Calculated properties

## HfCd8Sn4Ge3P16 [I-4, No. 82]
r²SCANh results
theoretical energy gap: 1.76 eV

## Ca2NbO4 [Pbam, No. 55]
HSE06 results
theoretical minimum direct energy gap: 2.15 eV

## LiYGa4 [P-6m2, No. 187]
r²SCAN+rVV10 results
ρ: 5.70 g/cm^3
energy above the convex hull of competing phases: -40 meV per atom
energy of cohesion: 3.59 eV per atom
density of states at the Fermi energy: 0.07 per eV per atom

## Dy4Cu3Ga [R-3m, No. 166]
r2SCAN results
remark: 4f levels left out
theoretical energy gap: 0.00 eV

## ordered Hg0.25Cd0.75Te [I-42m, No. 121], neutral V_{Cd} center
r²SCAN+rVV10 results
change in total supercell magnetisation on introducing a vacancy: 0.00 μ_B

## BiHg4S2Cl5 [P21, No. 4]
r²SCAN+rVV10 results
bulk elastic modulus: 24 GPa

## Ba8Sr7Bi8In8TiO48 [P1, No. 1], (100) surface
r2SCAN results
remark: may be polar
γ_surf: 1.15 J m-2

## Cu4AgZn5 [P4/mmm, No. 123]
r2SCAN results
net magnetization: 0.00 μB per atom

## antiperovskite Sr3SnO [Pm-3m]
HSEsol results
theoretical minimum direct energy gap: 0.08 eV
bandgap calculated with spin–orbit coupling (SOC): 0.00 eV
ρ: 5.01 g/cm^3
energy above the convex hull of competing phases: -62 meV per atom
experiment: density 4.78 g/cm³ (perovskite type)

## TaIn31Sn16S16 [P1, No. 1]
r²SCAN+rVV10 results
ρ: 5.28 g/cm^3
energy above the convex hull of competing phases: 130 meV per atom
energy of cohesion: 3.30 eV per atom

## InAlO3 [P63/mmc, No. 194]
r²SCAN (on a learned potential's structures, which DFT didn't relax again where its forces were small, with any size correction from that potential's own relaxations) results
lowest energy barrier for long-range migration of interstitial Cu: 0.213 eV

## Hf3Al [P63/mmc, No. 194]
r²SCAN+rVV10 results
ρ: 11.64 g/cm^3
energy above the convex hull of competing phases: 16 meV per atom
energy of cohesion: 6.19 eV per atom
density of states at the Fermi energy: 0.53 per eV per atom